r²SCAN+rVV10 predicts that In1 Mg1 Ni1 (space group I4mm) (lattice fixed to that of MgPtIn) has a calculated bandgap of 0.00 eV.

LDA gives ordered AlAs0.25Sb0.75 (space group P-4m2) an electron effective mass of 0.18 m0.

PET-OMat-S (machine-learned potential) gives ordered Ba0.5Sr0.5Au (space group P4/mmm) an elastic modulus C44 of 11.79 GPa, a Poisson's ratio (Voigt–Reuss–Hill average) of 0.324, a polycrystalline longitudinal sound velocity of 2.473 km s⁻¹, a shear sound speed (polycrystalline) of 1.261 km s⁻¹ and a Debye temperature from elastic constants of 134.4 K.

LDA gives Cl1 Cs1 F1 (space group I4/mmm) an E_form of -2.07 eV per atom.

r2SCAN gives Ni1 Pd1 Zn2 (space group P4/mmm) a calculated bandgap of 0.00 eV.

HSE06 predicts that Ni5 Zr1 (space group Cmmm) (remark: without LO-TO splitting) has an ω_max(Γ) of 256 cm-1.

MACE-MPA-0 (machine-learned potential) gives Rh2 Ta1 V5 (space group P-4m2) an E_form of -0.30 eV per atom.

PBEsol gives In2 Lu2 N7 Sc3 (space group R3m) (remark: doubtful) an ε_∞ (isotropic average) of 10.20 and a directionally averaged long-wavelength refractive index of 3.193.